{"compound": "monolayer WTe2 stacked on monolayer TiNBr", "method": "r²SCAN+rVV10 with HSE06 band edges", "remark": "unreliable, as it has next to no gap; this method failed a lab check: barrier for holes", "valence-band offset (TiNBr minus WTe2) [eV]": -1.032}
{"compound": "ErZn12 on Cd2SeTe(001)", "method": "r²SCAN with HSE06 band edges", "remark": "this method failed its lab check; 4f levels left out", "φBn [eV]": -0.04, "φBp [eV]": 1.14}
{"compound": "Yb in contact with In2AsP(110)", "method": "r²SCAN with HSE06 band edges", "remark": "this method failed a lab check: a barrier's change between two contacts on one III–V crystal; this method failed a lab check: a barrier's change between two nitrides or other such compounds on Si or Ge", "φBn [eV]": -0.36, "φBp [eV]": 1.11}
{"compound": "Na in contact with InAlP2(001)", "method": "r²SCAN", "interfacial energy [J/m2]": -0.39}
{"compound": "InP/In0.375Ga0.625As0.875P0.125 heterostructure, strained to InP (001)", "method": "HSE06 + SOC", "conduction-band offset (In0.375Ga0.625As0.875P0.125 minus InP) [eV]": -0.231, "valence-band offset (InP minus In0.375Ga0.625As0.875P0.125) [eV]": -0.470, "calculated band gap of InP [eV]": 1.384, "calculated band gap of In0.375Ga0.625As0.875P0.125 [eV]": 0.683}
{"compound": "SrZrxTi1−xO3 (x = 0.5)/CaZrxTi1−xO3 (x = 0.75) heterostructure, strained to SrTiO3 (001)", "method": "a dielectric-dependent hybrid + SOC", "valence-band offset (SrZr0.5Ti0.5O3 minus CaZr0.75Ti0.25O3) [eV]": 0.166, "calculated band gap of SrZr0.5Ti0.5O3 [eV]": 4.705, "calculated band gap of CaZr0.75Ti0.25O3 [eV]": 5.051}
{"compound": "interstitial hydrogen segregated at the TiGe2(010)/Ge(001) interface", "system": "1.24×10¹⁴ cm⁻²", "method": "HSE", "remark": "another sort of site lies lower; an idealized interface; the same calculation in r2SCAN failed its lab check", "Schottky barrier height for electrons [eV]": 0.61, "hole Schottky barrier height [eV]": 0.14}
{"compound": "Pnma YF3(010) on I4/mmm Ba2ZnN2(001)", "method": "r²SCAN+rVV10 with HSE06 band edges", "valence-band offset (YF3 minus Ba2ZnN2) [eV]": -8.74, "conduction-band offset (YF3 minus Ba2ZnN2) [eV]": 0.39}
{"compound": "rhombohedral Al2O3(11-23) on cubic RbI(100)", "method": "r²SCAN+rVV10", "work of separation W_sep [J/m2]": 0.77, "smallest cross-interface atomic separation [angstrom]": 2.63, "interface dipole barrier [eV]": 0.78}
{"compound": "TiPt3 in contact with SiGe(110)", "method": "r²SCAN", "interfacial energy [J/m2]": 0.15}
{"compound": "orthorhombic NiGe(001) on monoclinic Te2O5(001)", "method": "r²SCAN+rVV10", "remark": "this method failed a lab check: work of separation", "work of separation W_sep [J/m2]": 0.94}
{"compound": "orthorhombic Si2N2O(110) deposited on TiO2(101) [I41/amd]", "method": "r²SCAN+rVV10 with HSE06 band edges", "valence-band offset (Si2N2O minus TiO2) [eV]": 1.59, "conduction-band offset (Si2N2O minus TiO2) [eV]": 4.65}
{"compound": "NbC on H-terminated diamond(111)", "method": "r²SCAN", "interfacial energy [J/m2]": 0.39}
{"compound": "cubic ZnS(110) deposited on orthorhombic MoO3(100)", "method": "r²SCAN+rVV10 with HSE06 band edges", "valence-band offset (ZnS minus MoO3) [eV]": 2.64, "conduction-band offset (ZnS minus MoO3) [eV]": 2.84}
{"compound": "Hf2Cu in contact with SiGe(110)", "method": "r²SCAN", "interfacial energy [J/m2]": -0.07}
{"compound": "orthorhombic BaTiO3(100) on orthorhombic Sr3Sn2O7(100)", "method": "r²SCAN+rVV10", "work of separation W_sep [J/m2]": 2.94, "smallest cross-interface atomic separation [angstrom]": 1.91, "interface dipole barrier [eV]": 2.41}
{"compound": "V-terminated SrVO3(001)–Pb(111) interface", "method": "r²SCAN+rVV10", "work of separation W_sep [J/m2]": 0.66, "work of adhesion (limited to the metal's work of cohesion) [J/m2]": 0.66, "wetting angle θ [°]": 66, "interface spacing [angstrom]": 2.80}
{"compound": "cubic LuMg(110) on cubic PbSe(110)", "method": "r²SCAN+rVV10", "remark": "this method failed a lab check: work of separation", "work of separation W_sep [J/m2]": 1.87}
{"compound": "P6/mmm TaB2(0001) on I41/amd TiO2(112)", "method": "r²SCAN+rVV10 with HSE06 band edges", "remark": "this method failed a lab check: a barrier's change between two metals on one substrate", "φBn [eV]": 0.20, "φBp [eV]": 3.39}
{"compound": "cubic CdTe(100) contacted by orthorhombic AuSn4(010)", "method": "r²SCAN+rVV10 with HSE06 band edges", "remark": "this method failed a lab check: a barrier's change between two metals on one substrate", "φBn [eV]": 0.49, "φBp [eV]": 0.81}
{"compound": "amorphous Ti0.8Si0.2O2 on monolayer MoS2", "method": "dielectric-dependent PBE0", "remark": "a learned potential made the glass; this method failed its lab check", "calculated gate dielectric bandgap [eV]": 5.257}
{"compound": "CaWO4(112)–Mo(110) interface", "method": "r²SCAN+rVV10", "interface spacing [angstrom]": 1.28}
{"compound": "Ru in contact with β-Ga2O3(-201)", "method": "r²SCAN", "interfacial energy [J/m2]": 3.01}
{"compound": "a-Ga2Si2O7/InGaAs2", "method": "r²SCAN", "remark": "a learned potential made the glass; this method failed its lab check", "insulator mass density ρ [g cm⁻³]": 3.171, "high-frequency dielectric constant of the insulator": 2.478}